formula  space group  case  method  calculated band gap [eV]
Na2AcYS4  P2/m  at 1.5 GPa  hybrid DFT (HSE06)  3.34
Ag₂HgSiSe₃Te  Cm  +1.5% biaxial strain in the (001) plane, other dimensions held  vdW-DF3-opt2  0.00